| compound | case | functional | remark | E_rel (reference: AbbA BccB stacking) [meV per unit cell] |
|---|---|---|---|---|
| bilayer of GaSe-type In2SSe (Se-In-In-S from the bottom) on GaSe-type In2SSe (S-In-In-Se from the bottom) midway between AbbA BccB and AbbA CaaC stacking | registry given bottom first, anions in caps | HSE06-D3(BJ) on r2SCAN+rVV10 geometries | not checked against measurements; sensitive to the layer spacing, which this method didn't relax | 25.59 |